{"formula": "(11-20) IrCo2Pt surface", "sg": "#166", "case": "5.3 Å film", "xc": "r²SCAN", "surface energy [J/m2]": 2.30}
{"formula": "Ni2AuCu", "sg": "I-4m2", "case": "(100) surface, 7.3 Å film", "xc": "LDA", "work function [eV]": 4.93}
{"formula": "Ti2Mo3Si4", "sg": "#14", "xc": "HSE12s+SOC", "theoretical band gap [eV]": 0.00}
{"formula": "SnPt2SSe5", "sg": "#156", "xc": "rev-vdW-DF2", "theoretical gap between filled and empty levels [eV]": 0.050}
{"formula": "Mg6AuBi2", "sg": "#189", "xc": "PET-OMat-S (machine-learned potential)", "volume [Å³/atom]": 24.0}
{"formula": "(100) Zn2NI surface", "sg": "#62", "case": "9.5 Å film", "xc": "HSE06", "theoretical smallest direct gap [eV]": 2.322}
{"formula": "Pt3Al", "sg": "P4/mbm", "case": "Sn substituting for Al, 1 in 8", "xc": "HSE06", "density of states within about 0.4 eV of the Fermi level [states/eV per atom]": 0.407}
{"formula": "Nb3V4Sn2", "sg": "#164", "xc": "PET-MAD-S 1.6 (machine-learned potential)", "volume [Å³/atom]": 16.5}
{"formula": "Fe4IrAl5", "sg": "#123", "xc": "HISS", "theoretical band gap [eV]": 0.00}
{"formula": "Si6CSn4Ge", "sg": "#1", "case": "substitutional arsenic on the tin site (site 2 of 4), 1 in 12", "xc": "OFR2", "remark": "doubtful: it includes the strain energy of another functional's geometry", "substitution energy [eV]": 0.37}
{"formula": "(100) LaCuRhGe2 surface", "sg": "#119", "case": "6.3 Å film", "xc": "PBEsol", "work function [eV]": 3.75}
{"formula": "CaPt2AlGe", "sg": "#129", "xc": "HSE06", "formation energy [eV/atom]": -1.01}
{"formula": "AlGaPAs", "sg": "#119", "xc": "MACE-MPA-0 (machine-learned potential)", "bulk modulus [GPa]": 89}
{"formula": "2H-ScCuO2", "sg": "P63/mmc", "case": "Nb substituting for Sc, 1 in 8", "xc": "HSE06", "remark": "doubtful: it includes the strain energy of another functional's geometry", "substitution energy [eV]": 4.31}
{"formula": "CsKNa2Te2", "sg": "#99", "case": "neutral vacant cesium site, 24-atom cell, from the pure elements", "xc": "PBEsol", "formation energy [eV]": 2.89}
{"formula": "(110) TiNi2Al surface", "sg": "#225", "case": "6.2 Å film", "xc": "r²SCAN", "mean distance to the nearest neighbour [Å]": 2.452, "distance between the film's outermost nuclei [Å]": 4.212, "shortest distance between two atoms [Å]": 2.399}
{"formula": "(11-20) K4NaAt5 surface", "sg": "#166", "case": "10.0 Å film", "xc": "r²SCAN", "ionization energy [eV]": 5.44}
{"formula": "RuFe2Al3", "sg": "#123", "xc": "SevenNet-l3i5 (machine-learned potential)", "shear modulus (Hill average) [GPa]": 92.67, "Young's modulus (Hill average) [GPa]": 238.4, "elastic constant C11 [GPa]": 273.8, "elastic constant C12 [GPa]": 134.4, "elastic constant C13 [GPa]": 134.9, "elastic constant C33 [GPa]": 321.4}
{"formula": "Hf2PtSi2", "sg": "#127", "xc": "HSE06", "density of states within about 0.2 eV of the Fermi level [states/eV per atom]": 0.320}
{"formula": "Sr2SnO4", "sg": "Cmce", "case": "Zr substituting for Sr, 1 in 8", "xc": "r²SCAN", "substitution energy [eV]": 0.79}
{"formula": "RbO8", "sg": "#12", "case": "neutral vacant rubidium site, 36-atom cell", "xc": "r²SCAN", "remark": "doubtful: the average over energy may be far from the value at the Fermi level itself, and can even change the other way", "density of states within about 0.4 eV of the Fermi level [states/eV per atom]": 0.309}
{"formula": "In3GaSe3S", "sg": "#26", "case": "atomically thin sheet, 2 layers", "xc": "rVV10", "ionization energy [eV]": 5.81}
{"formula": "(010) CaTi2N3 surface", "sg": "#71", "case": "10.3 Å film", "xc": "LDA", "work function [eV]": 2.97}
{"formula": "Nb8Ta3AlMo4", "sg": "#221", "xc": "r²SCAN", "volume [Å³/atom]": 17.2}